## HgMg3S3Te in Pmm2
PBEsol results
volume: 25.4 Å³ per atom

## Ag2HgSnS3Se in Cm
BEEF-vdW results
remark: without LO-TO splitting
highest zone-center phonon: 302 cm⁻¹

## Pb4Se2STe in Cmmm
HSE06 results
density: 7.967 g/cm³
mean distance to the nearest neighbour: 3.052 Å
lattice constant a: 8.776 Å
lattice constant b: 12.41 Å
lattice constant c: 4.388 Å
mean distance from Se to its 6 nearest neighbours: 3.105 Å

## AgSrSi in I-4m2
PET-MAD-S 1.6 (machine-learned potential) results
elastic constant C44: 25.69 GPa
Poisson's ratio (Hill average): 0.300
longitudinal speed of sound in a polycrystal: 4.210 km/s
transverse speed of sound in a polycrystal: 2.249 km/s
elastic Debye temperature: 255.2 K

## Al6AsP2Sb3 in C2/m
PBEsol+D3(BJ) results
remark: doubtful: it includes the strain energy of another functional's geometry
formation energy: -0.14 eV per atom

## ZnAu2Ti in Fm-3m
rev-vdW-DF2 results
remark: doubtful: it includes the strain energy of another functional's geometry
formation energy: -0.39 eV per atom

## AlOCl in Pmmn
SevenNet-0+D3(BJ) (machine-learned potential) results
highest zone-centre vibration of the computed cell: 765.4 cm⁻¹

## SrAg2GaGe in Imm2, on the lattice of SrZn2GaGe
r2SCAN results
mean distance to the nearest neighbour: 2.679 Å
mean distance from the Ag site to its first shell of neighbours: 2.625 Å

## AgY2NaSe4 in P2/m, at 4 GPa
r2SCAN results
remark: without LO-TO splitting
highest zone-center phonon: 232 cm⁻¹

## Be2CaP2 in P-3m1
DD-RSH-CAM results
calculated smallest direct gap: 2.208 eV

## RuNO2F6 in Cmmm, at 6 GPa
optB88-vdW results
remark: doubtful: differences from other cells or methods may come from unequal k-meshes, smearings or other settings
largest spin moment on one atom: 2.045 μB

## NiTiSb in F-43m
r2SCAN results
phonon-limited resistivity at 300 K: 51.1 μΩ cm